DFT results

## Ti₂N [P4₂/mnm], solute Hf atoms, chemical potentials bounded by the elemental phases or spontaneous vacancy formation, competing compounds not considered
optB86b-vdW on r2SCAN geometries results
remark: the same calculation in r2SCAN missed its lab check
equilibrium activation energy for diffusion by the Ti vacancy mechanism, relative to its most stable site (Ti-rich limit): 6.08 eV
activation energy for Ti-vacancy-mediated diffusion at equilibrium under N-rich conditions, referenced to the most stable site: 3.91 eV